{"compound": "vitreous Hf2Si2O5N2", "system": "reaction Si-N + HBr → Si-Br + H-N of one molecule with one Si-N bond, at one 1.78 Å bond picked for a low product and as typical, with the attacked Si bonded to 3 O and 1 N, and the leaving N to 3 Si at angles of 116° and 120° to the bond", "method": "r²SCAN+rVV10", "remark": "a learned potential made the glass", "computed zone-center band gap of the bare supercell before adding the molecule [eV]": 3.23, "computed Eg (supercell, Γ, pre-reaction complex) [eV]": 3.23}
{"compound": "amorphous GeSe", "system": "reaction Ge-Se + HF → Ge-F + H-Se of one molecule with one Ge-Se bond, at one 2.4 Å bond picked for a low product, with the attacked Ge bonded to 4 Se, and the leaving Se to 2 Ge at an angle of 94° to the bond", "method": "PBE0-D3(BJ) on r²SCAN+rVV10 geometries", "remark": "a learned potential made the glass", "computed zone-center band gap of the bare supercell before adding the molecule [eV]": 1.97, "computed Eg (supercell, Γ, pre-reaction complex) [eV]": 1.97, "computed Eg(Γ) at the transition state [eV]": 2.08, "computed cell bandgap at the Γ point after the reaction [eV]": 1.95}
{"compound": "hydrogenated a-SiC containing 42 atom % H (Si40C44H60 supercell)", "system": "reaction Si-H + HBr → Si-Br + H2 of one molecule with one Si-H bond, a single 1.49 Å bond taken as typical, Si under attack has 2 Si–H and 2 Si–C bonds, leaving H is bonded to 1 Si", "method": "r²SCAN+rVV10", "remark": "the glass is a bond-switching model", "computed zone-center band gap of the bare supercell before adding the molecule [eV]": 2.92, "computed Eg (supercell, Γ, pre-reaction complex) [eV]": 2.88, "computed Eg(Γ) at the transition state [eV]": 2.27, "computed cell bandgap at the Γ point after the reaction [eV]": 2.87}
{"compound": "amorphous CaMgSi2O6", "system": "reaction Si-O + HF → Si-F + H-O of one molecule with one Si-O bond, at one 1.6 Å bond picked for a low transition state, with the attacked Si bonded to 4 O, and the leaving O to 1 Si and 2 Ca at angles of 94° and 134° to the bond", "method": "r²SCAN+rVV10", "remark": "a learned potential made the glass; the attacked bond doesn't fully break", "computed Eg(Γ) at the transition state [eV]": 4.47, "computed cell bandgap at the Γ point after the reaction [eV]": 4.47}
{"compound": "vitreous WO3", "system": "reaction W-O + HBr → W-Br + H-O of one molecule with one W-O bond, site selected as typical, W–O distance 1.91 Å, first shell of 5 O for the attacked W and 2 W for the leaving O, W–O–W = 108°", "method": "PBE0-D3(BJ) on r²SCAN+rVV10 geometries", "remark": "a learned potential made the glass; its cells are open ones, with large voids", "computed zone-center band gap of the bare supercell before adding the molecule [eV]": 4.42, "computed Eg (supercell, Γ, pre-reaction complex) [eV]": 3.92}
{"compound": "vitreous HfSiO4", "system": "reaction Hf-O + CH3OH → Hf-OCH3 + H-O of one molecule with one Hf-O bond, for one reaction site picked to give a low-energy transition state, where O joining 1 Si and 1 Hf at 164° is displaced from Hf bonded to 6 O, breaking a 2 Å bond", "method": "r²SCAN+rVV10", "remark": "a learned potential made the glass", "computed zone-center band gap of the bare supercell before adding the molecule [eV]": 4.79, "computed Eg (supercell, Γ, pre-reaction complex) [eV]": 4.85, "computed Eg(Γ) at the transition state [eV]": 4.90, "computed cell bandgap at the Γ point after the reaction [eV]": 4.84}
{"compound": "amorphous InGaZnO4", "system": "reaction Zn-O + H2 → Zn-H + H-O of one molecule with one Zn-O bond, at one 1.97 Å bond picked for a low transition state, with the attacked Zn bonded to 4 O, and the leaving O to 2 Zn and 2 In at angles of 84°, 113° and 166° to the bond", "method": "PBE0-D3(BJ) on r²SCAN+rVV10 geometries", "remark": "a learned potential made the glass; reducing the cations instead may be far more favourable", "computed Eg(Γ) at the transition state [eV]": 3.27, "computed cell bandgap at the Γ point after the reaction [eV]": 2.62}
{"compound": "amorphous HfAl2O5", "system": "reaction Al-O + H2 → Al-H + H-O of one molecule with one Al-O bond, at one 1.66 Å bond picked for a low transition state, with the attacked Al bonded to 4 O, and the leaving O to 2 Al at an angle of 139° to the bond", "method": "PBE0-D3(BJ) on r²SCAN+rVV10 geometries", "remark": "a learned potential made the glass", "computed zone-center band gap of the bare supercell before adding the molecule [eV]": 6.43, "computed Eg (supercell, Γ, pre-reaction complex) [eV]": 6.51}
{"compound": "B/P co-doped amorphous silica (3 B and 2 P per 14 Si, Si28B6P4O75 supercell)", "system": "reaction Si-O + HCl → Si-Cl + H-O of one molecule with one Si-O bond, single 1.61 Å bond picked for low TS energy, attacked Si 4-fold coordinated by O, leaving O 2-fold coordinated by Si, bond angle at that O 140°", "method": "PBE0-D3(BJ) on r²SCAN+rVV10 geometries", "remark": "the glass is a bond-switching model", "computed zone-center band gap of the bare supercell before adding the molecule [eV]": 7.63, "computed Eg (supercell, Γ, pre-reaction complex) [eV]": 7.72}
{"compound": "amorphous Si28B24N54C8H10 cell representing SiBCN with 8 at.% H", "system": "reaction B-N + HBr → B-Br + H-N of one molecule with one B-N bond, at one representative 1.44 Å B–N bond, attacked B coordinated by 2 N and 1 C, leaving N by 1 H and 2 B at 104° and 114° to that bond", "method": "r²SCAN+rVV10", "remark": "the glass is a bond-switching model; this glass's gap and easiest reactions may be those of defects; the molecule splits at another bond first", "computed cell bandgap at the Γ point after the reaction [eV]": 2.95}
{"compound": "vitreous GeS2", "system": "reaction Ge-S + HCl → Ge-Cl + H-S of one molecule with one Ge-S bond, at one Ge–S–Ge linkage of 104°, 2.14 Å breaking bond selected for a low-energy final state, target Ge bonded to 3 S, leaving S to 2 Ge", "method": "PBE0-D3(BJ) on r²SCAN+rVV10 geometries", "remark": "a learned potential made the glass", "computed zone-center band gap of the bare supercell before adding the molecule [eV]": 2.79}
{"compound": "amorphous TeO2", "system": "reaction Te-O + NH3 → Te-NH2 + H-O of one molecule with one Te-O bond, at one 1.99 Å bond picked as typical, with the attacked Te bonded to 4 O, and the leaving O to 2 Te at an angle of 126° to the bond", "method": "PBE0-D3(BJ) on r²SCAN+rVV10 geometries", "remark": "a learned potential made the glass; a higher saddle may lie on the way", "computed Eg(Γ) at the transition state [eV]": 4.58}
{"compound": "vitreous La2Si2O7", "system": "reaction Si-O + HCl → Si-Cl + H-O of one molecule with one Si-O bond, site selected as typical, Si–O distance 1.66 Å, first shell of 4 O for the attacked Si and 2 Si for the leaving O, Si–O–Si = 118°", "method": "PBE0-D3(BJ) on r²SCAN+rVV10 geometries", "remark": "a learned potential made the glass; the molecule splits at another bond first", "computed cell bandgap at the Γ point after the reaction [eV]": 6.92}
{"compound": "amorphous ZnSnO3", "system": "reaction Sn-O + H2 → Sn-H + H-O of one molecule with one Sn-O bond, at one 1.96 Å bond picked for a low product, with the attacked Sn bonded to 5 O, and the leaving O to 1 Sn and 2 Zn at angles of 110° and 112° to the bond", "method": "PBE0-D3(BJ) on r²SCAN+rVV10 geometries", "remark": "a learned potential made the glass; reducing the cations instead may be far more favourable; the attacked bond doesn't fully break", "computed Eg(Γ) at the transition state [eV]": 3.20, "computed cell bandgap at the Γ point after the reaction [eV]": 3.31}
{"compound": "vitreous In2O3", "system": "reaction In-O + HBr → In-Br + H-O of one molecule with one In-O bond, for one 2.19 Å In–O linkage taken as typical, its attacked In having 6 bonds to O and its outgoing O bridging 4 In at 97°, 98° and 99° to the linkage", "method": "r²SCAN+rVV10", "remark": "a learned potential made the glass; the molecule falls apart with no barrier", "computed cell bandgap at the Γ point after the reaction [eV]": 0.84}
{"compound": "P-doped amorphous SiO2 (PSG) with eight Si atoms for every P atom (simulation cell Si32P4O74)", "system": "reaction Si-O + CH3OH → Si-OCH3 + H-O of one molecule with one Si-O bond, local geometry of one site picked for low-energy transition and final states: 1.63 Å bond from the attacked Si (4 O ligands) to the leaving O (bound to 2 Si, 126° apart)", "method": "PBE0-D3(BJ) on r²SCAN+rVV10 geometries", "remark": "the glass is a bond-switching model", "computed zone-center band gap of the bare supercell before adding the molecule [eV]": 7.93, "computed Eg (supercell, Γ, pre-reaction complex) [eV]": 6.71, "computed Eg(Γ) at the transition state [eV]": 7.72, "computed cell bandgap at the Γ point after the reaction [eV]": 7.95}